Computed values

An isolated sheet of γ-H4NI (2 monolayers) was studied in BEEF-vdW, where its E_vac − E_CBM equals 3.15 eV.

Within PBEsol, a (010)-oriented InGaBP3 surface (Cm, monoclinic) (film thickness 5.5 Å) is found to have an E_vac − E_CBM of 4.94 eV.

a (001)-oriented potassium monouranate surface (I4/mmm, tetragonal) (film thickness 19.8 Å) was studied in r2SCAN, where its E_vac − E_CBM equals 1.99 eV.

A (11-20)-oriented surface of gold gallium sulfide (AuGaS2) (R-3m, rhombohedral) (film thickness 3.6 Å) was studied in optPBE-vdW, where its E_vac − E_CBM equals 4.12 eV.

Within HSE06, a (11-20)-oriented Ga3Al2N3P2 surface (R3m, rhombohedral) (film thickness 5.1 Å) is found to have an E_vac − E_CBM of 3.91 eV.

A (100)-oriented surface of yttrium scandium nitride (YSc2N3) (Pmmn, orthorhombic) (film thickness 9.7 Å) was studied in HISS, where its E_vac − E_CBM equals 1.73 eV.

Within r2SCAN+rVV10, an isolated sheet of chromium thiochloride (P3m1, trigonal) (2 monolayers) (remark: doubtful) is found to have an E_vac − E_CBM of 5.63 eV.

The (100) surface of RbBaBr3 (Pmmn) (12.2 Å film) was studied in HSE06, where its E_vac − E_CBM equals 1.22 eV.

a (110)-oriented Cu2CdSiS2Se2 surface (Fmm2, orthorhombic) (film thickness 11.1 Å) was studied in r2SCAN, where its E_vac − E_CBM equals 4.84 eV.

a (100)-oriented CaFeO2Cl surface (C2/m, monoclinic) (film thickness 14.1 Å) was studied in HSE06 (remark: not the ground state), where its E_vac − E_CBM equals 4.72 eV.

Within LDA, a (010)-oriented ordered Ga0.4Al0.6As0.8Sb0.2 surface (Imm2, orthorhombic) (film thickness 4.1 Å) is found to have an E_vac − E_CBM of 3.87 eV.

Within HSE06, a slab model of the (11-20) surface of mercury bismuth arsenide (HgBiAs) (~8 Å thick, outermost Hg replaced by Cd) is found to have an E_vac − E_CBM of 3.76 eV.

Within r2SCAN, a (100)-oriented surface of cesium copper fluoride (CsCuF3) (P4/mbm, tetragonal) (film thickness 6.4 Å) is found to have an E_vac − E_CBM of 5.34 eV.

Within r2SCAN, the (11-20) surface of NaAg2TlSe2 (P-3m1) (11.1 Å film) is found to have an E_vac − E_CBM of 3.89 eV.

Within PBEsol, a (100)-oriented ordered Cs0.5Rb0.5BiS2 surface (C2, monoclinic) (film thickness 19.6 Å) is found to have an E_vac − E_CBM of 3.04 eV.

An isolated sheet of manganese nickel sulfide (MnNiS4) was studied in HISS (remark: doubtful), where its E_vac − E_CBM equals 5.35 eV.

Within HSE06, a (010)-oriented fergusonite lutetium orthoniobate surface (C2/c, monoclinic) (film thickness 10.8 Å) is found to have an E_vac − E_CBM of 3.17 eV.

A (010)-oriented surface of indium zirconium telluride (In2ZrTe3) (C2/m, monoclinic) (film thickness 6.4 Å) was studied in r2SCAN, where its E_vac − E_CBM equals 4.37 eV.

a (100)-oriented Ag2SnS2Se surface (Cmc21, orthorhombic) (film thickness 12.2 Å) was studied in PBEsol, where its E_vac − E_CBM equals 4.51 eV.

A (11-20)-oriented surface of beryllium cadmium zinc telluride (BeCdZnTe3) (P3m1, trigonal) (film thickness 6.4 Å) was studied in r2SCAN, where its E_vac − E_CBM equals 3.67 eV.

Within PBEsol, the (11-20) surface of CsHgBiF6 (P312) (6.2 Å film) is found to have an E_vac − E_CBM of 3.31 eV.

A (100)-oriented surface of barium magnesium bismuth fluoride (BaMgBiF) (P4/nmm, tetragonal) (film thickness 13.9 Å) was studied in PBEsol, where its E_vac − E_CBM equals 2.43 eV.

a (110)-oriented chalcopyrite zinc germanium dinitride surface (film thickness 6.4 Å) was studied in r2SCAN, where its E_vac − E_CBM equals 4.29 eV.

Within HISS, the (110) surface of BaAg2SiSe2Te2 (Fmm2) (7.3 Å film) is found to have an E_vac − E_CBM of 3.32 eV.

Within PBEsol, a (010)-oriented BaO6Cl2 surface (Fdd2, orthorhombic) (film thickness 10.0 Å) is found to have an E_vac − E_CBM of 2.08 eV.

A (010)-oriented surface of silver palladium fluoride (Ag2PdF4) (P21/c, monoclinic) (film thickness 8.7 Å) was studied in r2SCAN, where its E_vac − E_CBM equals 4.59 eV.

Within r2SCAN, a (001)-oriented surface of barium scandium gold telluride (BaScAuTe3) (P21/m, monoclinic) (film thickness 9.6 Å) is found to have an E_vac − E_CBM of 3.91 eV.

Within r2SCAN, a (010)-oriented ordered Cd0.2Hg0.8S0.2Se0.8 surface (Imm2, orthorhombic) (film thickness 6.5 Å) is found to have an E_vac − E_CBM of 4.61 eV.

Within HLE16, a (110)-oriented K3BAs2 surface (C2/c, monoclinic) (film thickness 19.0 Å) is found to have an E_vac − E_CBM of 1.52 eV.

A (010)-oriented surface of barium strontium indium arsenide (Ba2SrIn2As4) (C2/m, monoclinic) (film thickness 6.5 Å) was studied in LDA, where its E_vac − E_CBM equals 2.95 eV.

The (110) surface of Al2PAs (I-42d) (9.8 Å film) was studied in HISS, where its E_vac − E_CBM equals 4.45 eV.

Within r2SCAN, a (100)-oriented orthorhombic LuFeO3 surface (Pnma, orthorhombic) (film thickness 8.3 Å) is found to have an E_vac − E_CBM of 4.43 eV.